DFT results

When an O atom (neighbours Ga at 1.87 Å (which has 4 O), In at 2.11 Å (4 O), In at 2.12 Å (5 O); 3.29 Å from the defect) at an O vacancy (charge 0; the missing O was bonded to 3 In and 1 Ga; nearest metals In at 1.6 Å, In at 2.2 Å, In at 2.5 Å, Ga at 2.6 Å and Zn at 3.4 Å) in reduced-density amorphous InGaZnO$_4$ (ρ = 4.75 g cm⁻³) is calculated with r2SCAN meta-GGA (remark: not checked against measurements; a learned potential made the glass; with the core hole its sign may differ), the O 1s BE shift (initial state only) vs. mean O BE of the defect-free film is -0.15 eV and the initial-state oxygen 1s core-electron binding energy minus that of the same atom without the defect is -0.55 eV.